amorphous SiO2 with a surface OH density of 4.1 nm⁻², reaction O-H* + O-BF2* → (O)2BF* + HF (later ligand exchange; following O-H* + BF3 → O-BF2* + HF; the grafted B is bonded to one O and one OH of the surface), 1.45 nm² cell / transition-state theory on r2SCAN+rVV10 (remark: this method missed its lab check on barriers; one patch of a glass that a learned potential made) / log10 of the rate constant of crossing the barrier in s⁻¹ (100 °C): 0.3 / log10 of the rate constant of crossing the barrier in s⁻¹ (200 °C): 2.8 / log10 of the rate constant of crossing the barrier in s⁻¹ (300 °C): 4.4 / log10 of the rate constant of crossing the barrier in s⁻¹ (400 °C): 5.6